First-principles data

1. silicon (Fd3̄m), ordered alloy with As on 1 of 8 Si sites, electrically neutral P4̄3m cell of Si₇As, shear loading along [112̄] on (111), fully relaxed apart from the imposed shear: r2SCAN meta-GGA shortest Si-Si distance (among the unstrained crystal's neighbours, at the highest stress) 2.33 Å, longest Si-Si distance (among the unstrained crystal's neighbours, at the highest stress) 2.46 Å, shortest Si-As distance (among the unstrained crystal's neighbours, at the highest stress) 2.41 Å, longest Si-As distance (among the unstrained crystal's neighbours, at the highest stress) 2.53 Å